Simulation summary

Within harmonic transition-state theory on RPBE//rev-vdW-DF2, Al(N,N'-dimethylacetamidinato)* → Al* + N,N'-dimethylacetamidinate* on the RuAl (110) surface with an Al/Ru termination (Me-amd: N,N'-dimethylacetamidinate) (remark: DFT didn't follow the whole path) is found to have a log10 of the forward rate constant in s⁻¹ at 200 °C of -9.2, a log10 of the forward rate constant in s⁻¹ at 300 °C of -5.8, a log10 of the forward rate constant in s⁻¹ at 400 °C of -3.5 and a common logarithm of the rate constant of the back reaction in s⁻¹ per site, at 300 °C and unit coverages of 4.5.

Within harmonic transition-state theory on RPBE//rev-vdW-DF2, BHOC(CH3)(CHC(CH3)(O))* → BOC(CH3)(CHC(CH3)(O))* + H* on Ir(100) (remark: the saddle is mainly another motion than the bond's breaking) is found to have a log10 of the forward rate constant in s⁻¹ at 200 °C of 12.6, a log10 of the forward rate constant in s⁻¹ at 300 °C of 12.7, a log10 of the forward rate constant in s⁻¹ at 400 °C of 12.7 and a common logarithm of the rate constant of the back reaction in s⁻¹ per site, at 300 °C and unit coverages of 2.6.

the reaction RuHF4* + H* → RuF4* + H2* on Ru(0001) was studied in harmonic transition-state theory on optB88-vdW//rev-vdW-DF2 (remark: the same calculation in rev-vdW-DF2 missed its lab check on barriers; the saddle has no imaginary mode on a rigid slab), where its log10 of the forward rate constant in site⁻¹ s⁻¹ at 200 °C and unit coverages equals 3.3, its log10 of the forward rate constant in site⁻¹ s⁻¹ at 300 °C and unit coverages equals 5.2, its log10 of the forward rate constant in site⁻¹ s⁻¹ at 400 °C and unit coverages equals 6.5 and its common logarithm of the rate constant of the back reaction in s⁻¹ per site, at 300 °C and unit coverages equals 6.3.

Within harmonic transition-state theory on r2SCAN+rVV10//rev-vdW-DF2, the reaction Rh(hfac)(CO)2* → Rh(hfac)(CO)* + CO* on Rh(211) precovered with 1.1 hfac per nm² (1.78 nm² cell, hfac: hexafluoroacetylacetonate) (remark: the same calculation in rev-vdW-DF2 missed its lab check on clean surfaces' barriers; the slab's lower magnetic state isn't used; may be too fast, as any rise to the separated fragments isn't counted) is found to have a log10 of the forward rate constant in s⁻¹ at 200 °C of 11.8, a log10 of the forward rate constant in s⁻¹ at 300 °C of 12.0, a log10 of the forward rate constant in s⁻¹ at 400 °C of 12.2 and a log10(reaction probability per collision from the gas) at 300 °C, site blocking by the layer ignored of 0.0.

the reaction Ni(CH2CHCH2)2* → Ni(CH2CHCH2)* + CH2CHCH2* on the Ni/Si termination of NiSi(111) precovered by CH2CHCH2 at 1.7 per nm² (periodic surface cell of 1.16 square nanometres) was studied in harmonic transition-state theory on r2SCAN+rVV10//rev-vdW-DF2 (remark: the same calculation in rev-vdW-DF2 missed its lab check on clean surfaces' barriers; the layer rearranges into a higher form than its reference, and a lower one may exist; may be too fast, as any rise to the separated fragments isn't counted), where its log10 of the forward rate constant in s⁻¹ at 200 °C equals 11.0, its log10 of the forward rate constant in s⁻¹ at 300 °C equals 11.4, its log10 of the forward rate constant in s⁻¹ at 400 °C equals 11.6 and its log10(reaction probability per collision from the gas) at 300 °C, site blocking by the layer ignored equals 0.0.

the reaction SiCl4* → SiCl3* + Cl* on Ru/Si-terminated CsCl-type RuSi(110) precovered with 6.2 Cl per nm² (0.97 nm² cell) was studied in harmonic transition-state theory on RPBE//rev-vdW-DF2 (remark: the search may have missed a lower arrangement of the layer; may be too fast, as any rise to the separated fragments isn't counted; DFT didn't follow the whole path; the reactant is unbound in this method, so this means little), where its log10 of the forward rate constant in s⁻¹ at 200 °C equals -19.1, its log10 of the forward rate constant in s⁻¹ at 300 °C equals -13.7 and its log10 of the forward rate constant in s⁻¹ at 400 °C equals -9.9.

the surface reaction MoOCl4_ads → MoOCl3_ads + Cl_ads on Mo(321) with 7.2 × 10¹⁴ cm⁻² of preadsorbed CO (periodic surface cell of 1.11 square nanometres) was studied in harmonic transition-state theory on optB88-vdW//rev-vdW-DF2 (remark: the same calculation in rev-vdW-DF2 missed its lab check on clean surfaces' barriers; the layer rearranges into a higher form than its reference, and a lower one may exist; it may split as it lands; may be too fast, as any rise to the separated fragments isn't counted), where its log10 of the forward rate constant in s⁻¹ at 200 °C equals 8.9, its log10 of the forward rate constant in s⁻¹ at 300 °C equals 9.6 and its log10 of the forward rate constant in s⁻¹ at 400 °C equals 10.1.

scission of a ring bond in cyclo[CH(O)CHCHCHCH]*, yielding CHCHCHCHCHO*, on Pt(111) was studied in harmonic transition-state theory on optB88-vdW//rev-vdW-DF2 (remark: the same calculation in rev-vdW-DF2 missed its lab check on barriers), where its log10 of the forward rate constant in s⁻¹ at 200 °C equals 5.2, its log10 of the forward rate constant in s⁻¹ at 300 °C equals 6.7, its log10 of the forward rate constant in s⁻¹ at 400 °C equals 7.7 and its log10 k_r (s⁻¹) for the reverse reaction at 300 °C equals 3.3.

Within harmonic transition-state theory on RPBE//rev-vdW-DF2, dissociation of adsorbed CH2N into HCN* and H* on Al-terminated NiAl(100) (remark: the barrier may be too low, as DFT didn't follow the whole path) is found to have a log10 of the forward rate constant in s⁻¹ at 200 °C of 6.9, a log10 of the forward rate constant in s⁻¹ at 300 °C of 8.0, a log10 of the forward rate constant in s⁻¹ at 400 °C of 8.8 and a common logarithm of the rate constant of the back reaction in s⁻¹ per site, at 300 °C and unit coverages of 6.0.

NiCl2* → NiCl* + Cl* on Si-terminated NiSi2(111) with 8.7 Cl nm⁻² preadsorbed (periodic surface cell of 1.15 square nanometres) was studied in harmonic transition-state theory on RPBE//rev-vdW-DF2 (remark: the surface itself rearranges; the saddle has no imaginary mode on a rigid slab; the reactant is unbound in this method, so this means little), where its log10 of the forward rate constant in s⁻¹ at 200 °C equals 7.7, its log10 of the forward rate constant in s⁻¹ at 300 °C equals 8.7 and its log10 of the forward rate constant in s⁻¹ at 400 °C equals 9.4.

Within harmonic transition-state theory on optB88-vdW//rev-vdW-DF2, the reaction of adsorbed MoCl5 with adsorbed hydrogen to form adsorbed MoCl4 and adsorbed HCl on Mo/Si-terminated tetragonal MoSi2(110) (remark: the same calculation in rev-vdW-DF2 missed its lab check on barriers; the saddle is only one stage's, and another may be higher; DFT didn't follow the whole path) is found to have a log10 of the forward rate constant in site⁻¹ s⁻¹ at 200 °C and unit coverages of -8.3, a log10 of the forward rate constant in site⁻¹ s⁻¹ at 300 °C and unit coverages of -4.5, a log10 of the forward rate constant in site⁻¹ s⁻¹ at 400 °C and unit coverages of -1.9 and a common logarithm of the rate constant of the back reaction in s⁻¹ per site, at 300 °C and unit coverages of 1.0.

Within harmonic transition-state theory on optB88-vdW//rev-vdW-DF2, the reaction Al(CH3CH(CH2)CH3)(Cp)* → Al(CH3CH(CH2)CH3)* + (Cp)* on Al/Cu-terminated η2-CuAl(001) (axes b < c < a) (remark: the same calculation in rev-vdW-DF2 missed its lab check on barriers) is found to have a log10 of the forward rate constant in s⁻¹ at 200 °C of 12.0, a log10 of the forward rate constant in s⁻¹ at 300 °C of 11.8, a log10 of the forward rate constant in s⁻¹ at 400 °C of 11.7 and a common logarithm of the rate constant of the back reaction in s⁻¹ per site, at 300 °C and unit coverages of 7.6.